First-principles data

## LuB$_{12}$ (Fm-3m, no. 225), (001)-oriented surface, t$_{film}$ = 7.4 Å
hybrid DFT (HSE06) results
remark: doubtful: it includes the strain energy of another functional's geometry
surface energy σ: 4.24 J/m^2